First-principles data

Within HSE, the (11-20) surface plane of rubidium lithium rhodium fluoride RbLiRhF6 (space group P312) (5.3 Å film) is found to have a net magnetic moment of 0.11 μB/atom.
Within r2SCAN+SOC, the (101) surface plane of intermetallic RhAuIn4 (space group P4/mmm) (7.4 Å film) (remark: doubtful: it includes the strain energy of another functional's geometry) is found to have a surface energy of 0.82 J/m2.
Br replacing Fe (Br_Fe) (site 2 of 2) in iron silicide FeSi2 (space group Cmce) (1 in 16) was studied in GGA-PBEsol, where its net spin moment of the cell equals 0.906 μB and its largest spin moment on one atom equals 0.193 μB.
Cd replacing Li (Cd_Li) in lithium barium copper phosphide LiBa2CuP2 (space group P-6m2) (1 in 4) was studied in LDA (remark: doubtful), where its net spin moment of the cell equals 0.107 μB and its largest spin moment on one atom equals 0.005 μB.
A (10-10)-oriented slab of intermetallic CaZnPb (about 12 Å thick) was studied in HSE, where its density of states within about 0.2 eV of the Fermi level equals 0.338 states/eV per atom.
Within r2SCAN+SOC, a neutral vacant N site (Va_N) (site 3 of 5) in ordered Hf0.6Zr0.4N (space group Cm) (30-atom cell) is found to have a density of states within about 0.4 eV of the Fermi level of 0.333 states/eV per atom.
Ru replacing Zn (Ru_Zn) in barium zinc oxide Ba2ZnO3 (space group C2/c) (1 in 4) was studied in HSE (remark: doubtful: a missing or small moment may come from starting with too little spin, or none), where its net spin moment of the cell equals 2 μB and its largest spin moment on one atom equals 1.252 μB.
Within r²SCAN, intermetallic Zr4Fe3RuCo16 (space group P-43m) is found to have a density of 8.539 g/cm³, a mean distance to the nearest neighbour of 2.513 Å, a lattice constant a of 6.743 Å, a mean distance from Fe to its 16 nearest neighbours of 2.826 Å and a mean distance from Ru to its 16 nearest neighbours of 2.827 Å.
the cesium indium chloride Cs2InCl5 (space group I4mm) was studied in GGA-PBEsol, where its volume equals 35.1 Å³/atom.
Within PBEsol+DMFT, intermetallic NbMnIrAl (space group F-43m) is found to have a computed band gap of 0.00 eV.
Within r²SCAN, Gd replacing In (Gd_In) (4-fold site) in indium telluride InTe (space group I4/mcm) (1 in 16) is found to have a net spin moment of the cell of 7 μB and a largest spin moment on one atom of 7.089 μB.
N replacing C (N_C) in titanium gold zinc carbide Ti4AuZnC2 (space group P-6m2) (1 in 8) was studied in r2SCAN+SOC (remark: doubtful: it includes the strain energy of another functional's geometry), where its substitution energy equals -2.06 eV.
A neutral vacant Zr site (Va_Zr) in zirconium indium germanide Zr4InGe (space group P4/mcc) (24-atom cell) was studied in GGA-PBEsol, where its density of states within about 0.4 eV of the Fermi level equals 0.912 states/eV per atom.
A neutral Co vacancy in CoZnO2 (space group Pc) (32-atom cell, from the pure elements) was studied in GGA-PBEsol, where its formation energy equals 0.09 eV.
Within PET-OMat-S (machine-learned potential), the (001) surface of Ti5WRu6 (space group Immm) (19.4 Å film) is found to have a surface energy of 2.28 J/m2.
In replacing Al (In_Al) (11-fold site) in intermetallic Ba7Al13 (space group P-3m1) (1 in 26) was studied in r²SCAN, where its density of states within about 0.4 eV of the Fermi level equals 0.438 states/eV per atom.
Within r²SCAN, Br replacing Se (Br_Se) in Ag3NO3Se (space group R3c) (1 in 4) (remark: doubtful) is found to have a substitution energy of 5.10 eV.
A neutral V vacancy (site 4 of 4) in MoV4SSe9 (space group R3m) (45-atom cell) was studied in rVV10 (remark: doubtful), where its net spin moment of the cell equals 8.523 μB.
Ti replacing Ag (Ti_Ag) in 3R-AgGaO2 (1 in 7) was studied in PET-OMat-S (machine-learned potential), where its substitution energy equals -0.78 eV.
Within r²SCAN, the (11-20) surface plane of mercury bismuth arsenide HgBiAs (space group P3m1) (10.2 Å film) is found to have an ionization energy of 4.47 eV.
Zr3Hf2TiGe2P (space group Amm2) was studied in LAK (remark: doubtful: it includes the strain energy of another functional's geometry), where its formation energy equals -0.88 eV/atom.
Within r²SCAN, the (10-10) surface plane of intermetallic Sc3CoIn (space group P6_3/mmc) (11.8 Å film) is found to have a density of states within about 0.2 eV of the Fermi level of 0.824 states/eV per atom.
BaGe3TeSe3 (space group Cm) was studied in HSE (remark: doubtful: it includes the strain energy of another functional's geometry), where its formation energy equals -0.59 eV/atom.
the strontium palladium arsenide SrPd2As4 (space group I4/mmm) was studied in r²SCAN, where its volume equals 23.1 Å³/atom.